Computed values

compound & case & functional & remark & result \\
\hline
reaction Si$_2$Cl$_6$* → SiCl$_2$SiCl$_3$* + Cl* on Si-terminated PtSi(011) (axes b < a < c) precovered with 5.1 F per nm² & 1.58 nm² of surface per periodic cell & harmonic transition-state theory on RPBE//rev-vdW-DF2 & the layer rearranges into a higher form than its reference, and a lower one may exist; may be too fast, as any rise to the separated fragments isn't counted; the reactant is unbound in this method, so this means little & log10 of the forward rate coefficient in s⁻¹ at 200 °C -28.1; log10 of the forward rate coefficient in s⁻¹ at 300 °C -21.1; log10 of the forward rate coefficient in s⁻¹ at 400 °C -16.1 \\
dissociation step *Al(CH$_3$)$_2$Cl → *Al(CH$_3$)Cl + *CH$_3$ on the (100) facet of Rh & - & harmonic transition-state theory on rev-vdW-DF2 & this method missed its lab check on barriers; it probably has a faster way to split; the saddle is mainly another motion than the bond's breaking & log10 of the forward rate coefficient in s⁻¹ at 200 °C 12.5; log10 of the forward rate coefficient in s⁻¹ at 300 °C 12.5; log10 of the forward rate coefficient in s⁻¹ at 400 °C 12.5; log10(k$_{rev}$/s⁻¹) at 300 °C, per site at unit coverages 8.6; log10 of the reaction probability per incident gas molecule at 300 °C 0.0 \\
the reaction NH3* → NH2* + H* on Ru(10-15) precovered with 1.8 (EtCp) per nm² & 1.69 nm² cell & harmonic transition-state theory on RPBE//rev-vdW-DF2 & - & log10 of the forward rate coefficient in s⁻¹ at 200 °C 4.5; log10 of the forward rate coefficient in s⁻¹ at 300 °C 6.0; log10 of the forward rate coefficient in s⁻¹ at 400 °C 7.0; log10(k$_{rev}$/s⁻¹) at 300 °C, per site at unit coverages -1.6 \\
the reaction Si2H6* → SiH3SiH2* + H* on Co/Si-terminated CoSi(100) precovered with 3.4 CO per nm² & 1.17 nm² cell & harmonic transition-state theory on r2SCAN+rVV10//rev-vdW-DF2 & the same calculation in rev-vdW-DF2 missed its lab check on clean surfaces' barriers; it may split as it lands; no saddle was found on the path; the slab's lower magnetic state isn't used & log10 of the forward rate coefficient in s⁻¹ at 200 °C 13.0; log10 of the forward rate coefficient in s⁻¹ at 300 °C 13.1; log10 of the forward rate coefficient in s⁻¹ at 400 °C 13.1 \\
the reaction AlI2* + CuCl* → AlClI2* + Cu* on Al/Cu-terminated η2-CuAl(001) (axes b < c < a) & - & harmonic transition-state theory on RPBE//rev-vdW-DF2 & - & log10 k$_{fwd}$ (s⁻¹ per site, unit coverages) at 200 °C 8.9; log10 k$_{fwd}$ (s⁻¹ per site, unit coverages) at 300 °C 9.6; log10 k$_{fwd}$ (s⁻¹ per site, unit coverages) at 400 °C 10.0; log10(k$_{rev}$/s⁻¹) at 300 °C, per site at unit coverages 10.3 \\
reaction NiCp(NO)* → Ni(cyclo[CCHCHCHCH])(NO)* + H* on Al-terminated NiAl(100) & - & harmonic transition-state theory on optB88-vdW//rev-vdW-DF2 & the same calculation in rev-vdW-DF2 missed its lab check on barriers; an adsorbate's ring lies on the surface, and has nearly left its metal; it probably has a faster way to split & log10 of the forward rate coefficient in s⁻¹ at 200 °C 2.2; log10 of the forward rate coefficient in s⁻¹ at 300 °C 4.2; log10 of the forward rate coefficient in s⁻¹ at 400 °C 5.6; log10(k$_{rev}$/s⁻¹) at 300 °C, per site at unit coverages 0.1 \\
reaction Ru(Me-amd)2(CO)2* → Ru(Me-amd)(CO)2* + Me-amd* on Al-terminated RuAl(100) precovered with 14.9 Al per nm² & 1.61 nm² cell, Me-amd: N,N'-dimethylacetamidinate & harmonic transition-state theory on r2SCAN+rVV10//rev-vdW-DF2 & the same calculation in rev-vdW-DF2 missed its lab check on clean surfaces' barriers; the surface itself rearranges; the layer is metastable; DFT didn't follow the whole path; may be too fast, as any rise to the separated fragments isn't counted & log10 of the forward rate coefficient in s⁻¹ at 200 °C 6.6; log10 of the forward rate coefficient in s⁻¹ at 300 °C 7.5; log10 of the forward rate coefficient in s⁻¹ at 400 °C 8.1; log10 of the reaction probability per incident gas molecule at 300 °C 0.0 \\
reaction Al(N(CH3)2)2(acac)* → Al(N(CH3)2)(acac)* + N(CH3)2* on Al/Cu-terminated θ-CuAl2(101) & acac: acetylacetonate & harmonic transition-state theory on RPBE//rev-vdW-DF2 & - & log10 of the forward rate coefficient in s⁻¹ at 200 °C 12.7; log10 of the forward rate coefficient in s⁻¹ at 300 °C 12.8; log10 of the forward rate coefficient in s⁻¹ at 400 °C 12.8; log10(k$_{rev}$/s⁻¹) at 300 °C, per site at unit coverages 12.5; log10 of the reaction probability per incident gas molecule at 300 °C -6.3 \\
the reaction SiHCl3* → SiHCl2* + Cl* on Si-terminated C54-TiSi2(111) precovered with 8.8 Si per nm² & 1.36 nm² cell & harmonic transition-state theory on r2SCAN+rVV10//rev-vdW-DF2 & the same calculation in rev-vdW-DF2 missed its lab check on clean surfaces' barriers & log10 of the forward rate coefficient in s⁻¹ at 200 °C 2.8; log10 of the forward rate coefficient in s⁻¹ at 300 °C 4.4; log10 of the forward rate coefficient in s⁻¹ at 400 °C 5.6; log10(k$_{rev}$/s⁻¹) at 300 °C, per site at unit coverages -0.4; log10 of the reaction probability per incident gas molecule at 300 °C -8.6 \\
Hf(CH$_3$O)* + CH$_3$* formation from Hf(CH$_3$O)(CH$_3$)* on the (210) plane of HfSi with a terminating Si layer (unit cell edges b < c < a) & - & harmonic transition-state theory on r2SCAN+rVV10//rev-vdW-DF2 & the same calculation in rev-vdW-DF2 missed its lab check on barriers & log10 of the forward rate coefficient in s⁻¹ at 200 °C -5.4; log10 of the forward rate coefficient in s⁻¹ at 300 °C -2.2; log10 of the forward rate coefficient in s⁻¹ at 400 °C 0.0; log10(k$_{rev}$/s⁻¹) at 300 °C, per site at unit coverages 9.3 \\
reaction OH* → H* + O* on Al/Rh-terminated RhAl(110) precovered with 5.9 Al(CH3) per nm² & 1.01 nm² of surface per periodic cell & harmonic transition-state theory on RPBE//rev-vdW-DF2 & the surface itself rearranges; the layer rearranges into a higher form than its reference, and a lower one may exist; only an estimate, as no saddle converged & log10 of the forward rate coefficient in s⁻¹ at 200 °C -7.0; log10 of the forward rate coefficient in s⁻¹ at 300 °C -3.5; log10 of the forward rate coefficient in s⁻¹ at 400 °C -1.1 \\
transfer of one hydrogen atom from CH$_3$CH$_2$OH* to the surface, leaving CH$_3$CH$_2$O*, on Mo(110) initially covered with 2.3 EtCp groups/nm² & 1.75 nm² of surface per periodic cell & harmonic transition-state theory on RPBE//rev-vdW-DF2 & the reactant is unbound in this method, so this means little & log10 of the forward rate coefficient in s⁻¹ at 200 °C 8.0; log10 of the forward rate coefficient in s⁻¹ at 300 °C 8.6; log10 of the forward rate coefficient in s⁻¹ at 400 °C 9.1 \\
the reaction Ni(Me-amd)2* → Ni(Me-amd)* + Me-amd* on Ni/Si-terminated NiSi(111) precovered with 1.3 Me-amd per nm² & 1.54 nm² cell, Me-amd: N,N'-dimethylacetamidinate & harmonic transition-state theory on RPBE//rev-vdW-DF2 & the surface itself rearranges; may be too fast, as any rise to the separated fragments isn't counted & log10 of the forward rate coefficient in s⁻¹ at 200 °C 13.0; log10 of the forward rate coefficient in s⁻¹ at 300 °C 13.1; log10 of the forward rate coefficient in s⁻¹ at 400 °C 13.1; log10 of the reactive sticking probability at 300 °C, assuming no blocking by the layer -1.0 \\
the reaction Sc(Me-amd)Cp2* → Sc(CH3NC(CH3)NCH2)Cp2* + H* on Al/Sc-terminated Al3Sc(111) precovered with 15.3 Al per nm² & 2.03 nm² cell, Me-amd: N,N'-dimethylacetamidinate & harmonic transition-state theory on optB88-vdW//rev-vdW-DF2 & the same calculation in rev-vdW-DF2 missed its lab check on clean surfaces' barriers; the surface itself rearranges; the layer rearranges into a higher form than its reference, and a lower one may exist; only an estimate, as no saddle converged; may be too fast, as any rise to the separated fragments isn't counted & log10 of the forward rate coefficient in s⁻¹ at 200 °C -2.7; log10 of the forward rate coefficient in s⁻¹ at 300 °C -0.2; log10 of the forward rate coefficient in s⁻¹ at 400 °C 1.6; log10 of the reaction probability per incident gas molecule at 300 °C -8.4 \\
the reaction SiCl2I* → SiClI* + Cl* on Co/Si-terminated CoSi2(110) & - & harmonic transition-state theory on rev-vdW-DF2 & this method missed its lab check on barriers & log10 of the forward rate coefficient in s⁻¹ at 200 °C 8.8; log10 of the forward rate coefficient in s⁻¹ at 300 °C 9.5; log10 of the forward rate coefficient in s⁻¹ at 400 °C 10.0; log10(k$_{rev}$/s⁻¹) at 300 °C, per site at unit coverages 10.5 \\
the reaction SiCH3* → CH3* + Si* on Si-terminated TaSi2(10-12) precovered with 11.8 Si per nm² & 1.53 nm² cell & harmonic transition-state theory on RPBE//rev-vdW-DF2 & the surface itself rearranges; the barrier may be too high, as the path starts above the reactants' lowest state & log10 of the forward rate coefficient in s⁻¹ at 200 °C -8.6; log10 of the forward rate coefficient in s⁻¹ at 300 °C -4.8; log10 of the forward rate coefficient in s⁻¹ at 400 °C -2.2; log10(k$_{rev}$/s⁻¹) at 300 °C, per site at unit coverages -8.2 \\
reaction Ir(MeCp)(chd)* → Ir(chd)* + (MeCp)* on Ir(211) precovered with 1.6 (MeCp) per nm² & 1.82 nm² cell, chd: 1,3-cyclohexadiene & harmonic transition-state theory on r2SCAN+rVV10//rev-vdW-DF2 & the same calculation in rev-vdW-DF2 missed its lab check on clean surfaces' barriers; an adsorbate's ring lies on the surface, and has nearly left its metal; may be too fast, as any rise to the separated fragments isn't counted & log10 of the forward rate coefficient in s⁻¹ at 200 °C 6.8; log10 of the forward rate coefficient in s⁻¹ at 300 °C 8.1; log10 of the forward rate coefficient in s⁻¹ at 400 °C 8.9 \\
surface reaction WCl$_6$* + Si* ⟶ WCl$_5$* + SiCl* over Si-terminated tetragonal WSi$_2$(112) with 14.5 nm⁻² of preadsorbed Si & 1.24 nm² of surface per periodic cell & harmonic transition-state theory on rev-vdW-DF2 & this method missed its lab check on clean surfaces' barriers; the layer rearranges into a lower form than its reference; an adsorbed state may be short-lived; the surface itself rearranges; the search may have missed a lower arrangement of the layer & log10 k$_{fwd}$ (s⁻¹ per site, unit coverages) at 200 °C 2.2; log10 k$_{fwd}$ (s⁻¹ per site, unit coverages) at 300 °C 4.1; log10 k$_{fwd}$ (s⁻¹ per site, unit coverages) at 400 °C 5.4 \\
the reaction Ta(CH3)3Cl2* + H* → Ta(CH3)3Cl* + HCl* on Al-terminated Al3Ta(110) precovered with 17.2 H per nm² & 1.4 nm² cell & harmonic transition-state theory on RPBE//rev-vdW-DF2 & the surface itself rearranges; the layer rearranges into a higher form than its reference, and a lower one may exist; the barrier may be too high, as the path starts above the reactants' lowest state; the search may have missed a lower arrangement of the layer; may include a further rebuilding of the surface; the path's real top is probably higher; a lower path may have been missed; only an estimate, as no saddle converged; may be too fast, as any rise to the separated fragments isn't counted & log10 k$_{fwd}$ (s⁻¹ per site, unit coverages) at 200 °C -19.9; log10 k$_{fwd}$ (s⁻¹ per site, unit coverages) at 300 °C -13.7; log10 k$_{fwd}$ (s⁻¹ per site, unit coverages) at 400 °C -9.4 \\
the reaction BH2N(C(CH3)(NCH3))(CH3)* → BHN(C(CH3)(NCH3))(CH3)* + H* on Ni(111) & - & harmonic transition-state theory on r2SCAN+rVV10//rev-vdW-DF2 & the same calculation in rev-vdW-DF2 missed its lab check on barriers; a lower, chelated state may have been missed & log10 of the forward rate coefficient in s⁻¹ at 200 °C 10.5; log10 of the forward rate coefficient in s⁻¹ at 300 °C 11.1; log10 of the forward rate coefficient in s⁻¹ at 400 °C 11.5 \\
reaction Cu(P(CH3)3)(Cp)* + O* → Cu(cyclo[CCHCHCHCH])(P(CH3)3)* + OH* on Cu(111) & - & harmonic transition-state theory on r2SCAN+rVV10//rev-vdW-DF2 & the same calculation in rev-vdW-DF2 missed its lab check on barriers & log10 k$_{fwd}$ (s⁻¹ per site, unit coverages) at 200 °C 4.9; log10 k$_{fwd}$ (s⁻¹ per site, unit coverages) at 300 °C 6.3; log10 k$_{fwd}$ (s⁻¹ per site, unit coverages) at 400 °C 7.2 \\
MoBr$_4$* + H* → MoBr$_3$* + HBr* on the Mo/N-terminated β-Mo$_2$N(001) surface & - & harmonic transition-state theory on rev-vdW-DF2 & this method missed its lab check on barriers; the program warned about an electronic state; close to its periodic image, so may depend on the cell's size; a much lower path may exist; the path's real top is probably higher; probably too high; only an estimate, as no saddle converged; a reactant or product has no intact minimum & log10 k$_{fwd}$ (s⁻¹ per site, unit coverages) at 200 °C -15.1; log10 k$_{fwd}$ (s⁻¹ per site, unit coverages) at 300 °C -9.8; log10 k$_{fwd}$ (s⁻¹ per site, unit coverages) at 400 °C -6.1 \\
the reaction Mo(CO)6* → Mo(CO)5* + CO* on Si-terminated tetragonal MoSi2(112) precovered with 4.8 I per nm² & 1.65 nm² cell & harmonic transition-state theory on optB88-vdW//rev-vdW-DF2 & the same calculation in rev-vdW-DF2 missed its lab check on clean surfaces' barriers; may be too fast, as any rise to the separated fragments isn't counted & log10 of the forward rate coefficient in s⁻¹ at 200 °C -1.8; log10 of the forward rate coefficient in s⁻¹ at 300 °C 0.6; log10 of the forward rate coefficient in s⁻¹ at 400 °C 2.4; log10 of the reactive sticking probability at 300 °C, assuming no blocking by the layer -12.0 \\
the reaction cyclo[CCHCHCHCH]* → cyclo[CCCHCHCH]* + H* on Hf/N-terminated HfN(100) & - & harmonic transition-state theory on rev-vdW-DF2 & this method missed its lab check on barriers & log10 of the forward rate coefficient in s⁻¹ at 200 °C -4.6; log10 of the forward rate coefficient in s⁻¹ at 300 °C -1.6; log10 of the forward rate coefficient in s⁻¹ at 400 °C 0.5; log10(k$_{rev}$/s⁻¹) at 300 °C, per site at unit coverages 4.2 \\
reaction N(CH$_3$)$_2$* → CH$_3$N* + CH$_3$* on Al-terminated D0₂₃-ZrAl$_3$(110) & - & harmonic transition-state theory on RPBE//rev-vdW-DF2 & - & log10 of the forward rate coefficient in s⁻¹ at 200 °C -7.4; log10 of the forward rate coefficient in s⁻¹ at 300 °C -3.6; log10 of the forward rate coefficient in s⁻¹ at 400 °C -0.9; log10(k$_{rev}$/s⁻¹) at 300 °C, per site at unit coverages -6.5 \\
CH$_3$CH$_2$CH$_3$(a) → CH$_3$CH$_2$CH$_2$(a) + H(a) on the Pt(111) facet & - & harmonic transition-state theory on rev-vdW-DF2 & this method missed its lab check on barriers & log10 of the forward rate coefficient in s⁻¹ at 200 °C 6.4; log10 of the forward rate coefficient in s⁻¹ at 300 °C 7.4; log10 of the forward rate coefficient in s⁻¹ at 400 °C 8.1; log10(k$_{rev}$/s⁻¹) at 300 °C, per site at unit coverages 6.3; log10 of the reaction probability per incident gas molecule at 300 °C -4.1 \\
reaction Si3H8* → SiH3SiH2SiH2* + H* on Si-terminated MnP-type RhSi(011) (axes b < a < c) precovered with 4.4 PF3 per nm² & 1.58 nm² of surface per periodic cell & harmonic transition-state theory on optB88-vdW//rev-vdW-DF2 & the same calculation in rev-vdW-DF2 missed its lab check on clean surfaces' barriers; it may split as it lands; the saddle has no imaginary mode on a rigid slab & log10 of the forward rate coefficient in s⁻¹ at 200 °C 9.3; log10 of the forward rate coefficient in s⁻¹ at 300 °C 9.6; log10 of the forward rate coefficient in s⁻¹ at 400 °C 9.7 \\
elementary step CCHCHCC* + * → CHCC* + CHC* on Si-terminated Mo$_5$Si$_3$(110) & - & harmonic transition-state theory on optB88-vdW//rev-vdW-DF2 & the same calculation in rev-vdW-DF2 missed its lab check on barriers & log10 of the forward rate coefficient in s⁻¹ at 200 °C -6.5; log10 of the forward rate coefficient in s⁻¹ at 300 °C -3.0; log10 of the forward rate coefficient in s⁻¹ at 400 °C -0.6; log10(k$_{rev}$/s⁻¹) at 300 °C, per site at unit coverages 1.7 \\
(CH$_3$)$_3$CNH$_2$(a) → CH$_3$C(CH$_2$)(CH$_3$)NH$_2$(a) + H(a) on the Co(0001) facet & - & harmonic transition-state theory on RPBE//rev-vdW-DF2 & - & log10 of the forward rate coefficient in s⁻¹ at 200 °C 1.4; log10 of the forward rate coefficient in s⁻¹ at 300 °C 3.3; log10 of the forward rate coefficient in s⁻¹ at 400 °C 4.7; log10(k$_{rev}$/s⁻¹) at 300 °C, per site at unit coverages 7.7; log10 of the reaction probability per incident gas molecule at 300 °C -13.4 \\
reaction Zr(cyclo[C(CH2)CHCHCHCH])(CH3O)(MeCp)(CH3)* → Zr(CH3O)(MeCp)(CH3)* + cyclo[C(CH2)CHCHCHCH]* on Si-terminated ZrSi2(021) (axes c < a < b) & - & harmonic transition-state theory on rev-vdW-DF2 & this method missed its lab check on barriers & log10 of the forward rate coefficient in s⁻¹ at 200 °C -1.4; log10 of the forward rate coefficient in s⁻¹ at 300 °C 1.1; log10 of the forward rate coefficient in s⁻¹ at 400 °C 2.8; log10(k$_{rev}$/s⁻¹) at 300 °C, per site at unit coverages -7.7 \\